- pristine Ru(0001), Cl atom (in Cl3OW; bonded to W) of reacted WOCl4 (split into Cl3OW (on Ru) and Cl (on Ru)), adsorbed at an areal density of 0.99/nm²: r2SCAN on r2SCAN+rVV10 geometries (remark: other products may be lower) ground-state QTAIM charge of Cl -0.54 e, Bader charge on core-ionised Cl, counting the hole's positive charge 0.03 e, number of electrons gained by the adsorbate on core-hole formation from Bader analysis, which overestimates the charge transfer 0.81
- decomposition of surface-bound CH$_3$CHCH$_2$ to surface-bound CH$_3$CHCH and hydrogen adatom on Mo(111): r2SCAN+rVV10//rev-vdW-DF2 (remark: the same calculation in rev-vdW-DF2 missed its lab check) transition-state energy relative to the adsorbed reactant 0.70 eV, transition-state energy relative to the gas-phase reactant -1.07 eV
- hexagonal wurtzite AlN with a cation-site Be fraction of 2.08% and an anion-site O fraction of 2.08%, zero external stress, random alloy modelled by one Al$_{47}$BeN$_{47}$O SQS: r2SCAN+rVV10 (remark: this method missed its lab check) piezoelectric coupling coefficient k$_t$^2 7.0 %
- InGaZnO$_4$ (amorphous, low density, 4.75 g/cm³), O atom (bonded to 1 In and 2 Ga at 1.83 to 2.19 Å), defect-free, melt-quenched sample 4: r2SCAN (remark: such values missed their lab check; a learned potential made the glass) ¹⁷O quadrupolar coupling constant C_Q -5.38 MHz, electric-field-gradient (EFG) asymmetry η 0.74
- amorphous HfO$_2$ with 6.7 OH/nm², reaction TiCl4 → TiCl3* + Cl*, 1.19 nm² surface unit cell: r2SCAN+rVV10 (remark: one patch of a glass that a learned potential made; other bonds change too) net Bader charge of the reacting Hf atom at the TS 2.73 e, net Bader charge of the reacting O atom at the TS -1.04 e, net Bader charge of the reacting Ti atom at the TS 2.16 e, net Bader charge of the reacting Cl atom at the TS -0.72 e
- initially bare Al(111), after adsorbing 10.9 I per nm², reaction 1/2 I2(g) → I(surface), 0.83 nm² cell: rev-vdW-DF2//r2SCAN+rVV10 (remark: r2SCAN+rVV10 missed its lab check; a rebuilt layer, which a real surface needn't reach) average reaction energy from zero to this coverage -1.18 eV, incremental reaction energy, averaged from 7.3 per nm² up to this coverage -0.91 eV
- non-crystalline Ga-Zn oxide of metal composition Ga:Zn = 1:2, O atom (neighbours Ga at 1.86 Å (which has 4 O), Zn at 1.99 Å (4 O), Zn at 2.08 Å (4 O), Zn at 2.15 Å (3 O); 3.47 Å from the defect) at an O vacancy (charge +1; the missing O was bonded to 4 Zn; nearest metals Zn at 1.8 Å, Zn at 2.4 Å, Zn at 2.5 Å, Zn at 2.5 Å and Ga at 3.2 Å): r2SCAN (remark: not checked against measurements; a learned potential made the glass; this form is never the stable one in HSE06) one-third of the trace of the ¹⁷O hyperfine tensor -63.1 MHz, principal ¹⁷O hyperfine coupling constant of smallest magnitude -57.1 MHz, intermediate-magnitude ¹⁷O A-tensor principal component -57.2 MHz, principal ¹⁷O hyperfine coupling constant of largest magnitude -75.1 MHz
- dissociative (e,2e) ionization of gas-phase CF$_3$CF$_2$CHF$_2$ to CHF$_2$⁺ and neutral C$_2$F$_5$, parent molecule: 1,1,1,2,2,3,3-heptafluoropropane: B2GP-PLYP-D3(BJ)//ωB97X-D3(BJ) (remark: this method's mean absolute error is over its lab check's limit) thermochemical threshold at 0 K 12.48 eV
- amorphous Al2O3 with 7.2 F per nm², reaction AlBr3* → Al vacancy + AlBr3(g) at a top Al atom (originally bonded to 2 O and 2 F), 1.11 nm² cell: r2SCAN+rVV10 (remark: not checked against measurements; a state may be metastable; one patch of a glass that a learned potential made; the surface is metastable, as it has a lower form) energy required for desorption of the etch product 1.87 eV
- gas-phase conversion of GeH$_4$ to GeH$_3$I via protonolysis by HI with release of H$_2$: PBE0-D3(BJ)//ωB97X-D3(BJ) Δ$_r$H(298 K) -64.6 kJ/mol
- HfN (Fm$\bar{3}$m), vacancy-assisted Ta migration, Hf-site substitutional–vacancy pair, vacancy also on the Hf site: optB86b-vdW on r2SCAN geometries (remark: not checked against measurements; activation energies built on it missed their lab check) 3D migration barrier 4.68 eV, highest saddle-point energy for solute jumps, relative to the most stable solute–vacancy pair 4.68 eV
- uncovered (111) face of CoSi$_2$ with a terminal silicon–cobalt–silicon trilayer, surface Co atom (bonded to 7 Si, and to O of the adsorbate; 0.7 Å below the adsorbate-free surface's top heavy atom) beside intact adsorbed HCHO, adsorbed at an areal density of 0.91/nm²: RPBE ΔSCF on r2SCAN+rVV10 geometries (remark: its lab check passed, but had no case like this; its calibration, in a metal, may not carry over) Co 2p3/2 core-electron binding energy (CEBE) from E$_F$ on a scale anchored to one measured line 778.21 eV
- β-Si$_3$N$_4$(0001) with 6.0 × 10¹⁴ cm⁻² OH and 6.0 × 10¹⁴ cm⁻² NH, reaction O-H* + MoCp2H2 → O-MoH2(C5H5)* + CpH (MoCp2H2 = bis(cyclopentadienyl)dihydridomolybdenum), 1.50 nm² surface unit cell: ωB97M-V//r2SCAN+rVV10 (remark: r2SCAN+rVV10 missed its lab check on barriers; the slab has a lower form) E$_a$ from the adsorbed state 1.98 eV, energy of the transition state with respect to the separated reactants 1.02 eV
- reaction GaCl$_2$(OH$_2$)(g) + e⁻ → GaCl(OH$_2$)⁻(g, weakly bound fragment complex) + Cl(g): B2GP-PLYP-D3(BJ)//ωB97X-D3(BJ) (remark: not checked against measurements) thermochemical threshold at 0 K 2.00 eV
- 4H polytype of SiC (P6₃mc) with aluminum substituted for 2.78% of its carbon atoms (1.3×10²¹ dopants per cm³), neutral dopants periodically arranged on quasi-cubic sites (4 Si neighbors, symmetry 3m), undoped lattice constants from r2SCAN, SOC omitted: HSE06 on r2SCAN geometries (remark: not checked against measurements; another form is close in energy, and other methods may prefer it) band velocity relative to the undoped band's (corrected for the array's band folding, valence band, at the level that one hole per dopant would reach) 0.95, surviving spectral weight of the unfolded band (VB, at the energy for 1 hole/dopant) 76 %, share of the band on Al (valence band, at the level that one hole per dopant would reach) 0.3 %, share of the band on the replaced atom before doping (valence band, at the level that one hole per dopant would reach) 1.9 %
- gas-phase conversion of WO$_2$Cl$_2$ to WO$_2$ClI via protonolysis by HI with release of HCl: transition-state theory with Eckart tunneling on ωB97M-V//ωB97X-D3(BJ) (remark: this method missed its lab check on rates) base-10 logarithm of the limiting high-pressure rate constant k$_∞$ in cm³ molecule⁻¹ s⁻¹ at 100 °C -23.1, base-10 logarithm of the limiting high-pressure rate constant k$_∞$ in cm³ molecule⁻¹ s⁻¹ at 200 °C -21.0, base-10 logarithm of the limiting high-pressure rate constant k$_∞$ in cm³ molecule⁻¹ s⁻¹ at 300 °C -19.7, base-10 logarithm of the limiting high-pressure rate constant k$_∞$ in cm³ molecule⁻¹ s⁻¹ at 400 °C -18.7
- an extra Be atom in hydrogenated amorphous silicon carbonitride (SiCN:H) with 39% H, charge +1, mean over cells' lowest sites: r2SCAN (remark: the glass is a bond-switching model; charge or spin leaves the guest in some cells) Bader charge of Be 1.72 e, spin moment of the whole cell (N↑ − N↓) 1 Bohr magnetons
- Cu substituting for Al at the coincidence interface of Al-terminated θ-CuAl2(001) with Ti(0001), substituting for Al 1.2 Å from the interface plane, one antisite atom per 1.08 nm², matched at 3:15 surface cells, rotated by 15°, Ti strained by 0.1% and -3.6%: r2SCAN (remark: not checked against measurements; an idealized interface, with no sites tried inside the Ti; the partner has distorted; may not be fully relaxed; the host has moments that may be an artifact; the interface was relaxed in a higher electronic state) impurity segregation energy with respect to a substitutional lattice site in bulk CuAl$_2$ (negative if bound) -0.37 eV
- a-Ga$_2$O$_3$, Ga atom (bonded to 4 O; 2.83 Å from the defect) at an O vacancy (charge +2; the missing O was bonded to 3 Ga; nearest metals Ga at 2.6 Å, Ga at 2.8 Å, Ga at 2.8 Å, Ga at 3.0 Å and Ga at 3.2 Å): LAK on r2SCAN geometries (remark: such values missed their lab check; a learned potential made the glass) ⁷¹Ga C_Q -17.7 MHz
- interstitial B at the Σ5 (210)[001] symmetric tilt grain boundary in RuAl with the CsCl structure, site of lowest segregation energy, one solute atom per 1.19 nm²: r2SCAN d$_{min}$(B-Ru) at the B solute 2.03 Å, d$_{min}$(B-Al) at the B solute 2.28 Å, net Bader charge of the B solute -0.48 e, site volume of the B solute from Voronoi tessellation 9.8 Å3
- Cu2O(100) with 5.6 bridging OH per nm² (a model of copper's native oxide) versus amorphous SiO2 with 4.1 OH per nm², initial uptake of (2,4-dimethylpentadienyl)(ethylcyclopentadienyl)ruthenium with no inhibitor, precursor at 10 Pa: transition-state theory on optB88-vdW//r2SCAN+rVV10 (no better than guessing on published processes) (remark: r2SCAN+rVV10 missed its lab check on sticking probabilities; first steps on ideal surfaces, not a film's selectivity; one patch of a glass that a learned potential made; the limits are for a further step that takes 1 s or no time; the slab has a lower form; this approach missed its lab check on selectivity; uptake on SiO2 is rough; uptake on oxidised Cu may be too low) lower limit of log10 of the uptake rate on oxidised Cu over that on SiO$_2$ at 150 °C -6.9, upper end of the estimated range of log10 of the oxidized Cu to SiO$_2$ uptake rate ratio at 150 °C -2.7
- reaction AlH(CH3)2Cl* + Rh(CO)2* → Al(CH3)2Cl* + RhH(CO)2* on RhAl(110): non-spin-polarized r2SCAN+rVV10//rev-vdW-DF2 in VASP (remark: the same calculation in rev-vdW-DF2 missed its lab check; these minima needn't be the lowest) E$_a$ (forward, from the last local minimum before the TS) 0.597 eV, E$_a$,rev from the local minimum directly following the TS 0.587 eV
- zinc-blende GaAs (F-43m), vacancy of As, charge +2, spin 1/2, about C3v symmetry, nucleus: Ga with 3 As at 2.41 to 2.42 Å, with the most spin, mean of 3 alike: HSE06 (remark: this charge is never the stable one) spin density integrated over the atom's Voronoi cell 0.194 electrons, s-projected spin magnetization within the atom's PAW sphere 0.008 electrons, net p-electron spin within the atom's projector augmented-wave sphere 0.078 electrons, d contribution to the site's PAW-sphere spin magnetisation 0.001 electrons
- α-SiO$_2$(0001) (quartz) bearing 9.7 geminal Si-OH groups per nm², ordered monolayer of the aminosilane C10H17NSi (O-H* + R-SiMe2(NMe2) → O-SiMe2R* + HNMe2, R = phenyl): optB88-vdW on rev-vdW-DF2 geometries (remark: this kind of calculation missed its lab check; at one density or more, includes a rearrangement of the surface) most stable coverage by energy per molecule (among 1.95, 2.44 and 3.25) 1.95 molecules/nm²